{"formula": "WB", "sg": "Fm-3m", "xc": "DFT-r2SCAN", "ε_misfit on ZnO(0001) (best match with symmetry retained) [%]": 2.8, "minimum matching area on ZnO(0001) within 2% lattice mismatch [Å²]": 109, "ε_misfit for the best simple lattice match to ZnO(0001) without symmetry breaking [%]": 2.8, "ε_misfit on ZnO(0001) (best simple lattice match) [%]": 2.8}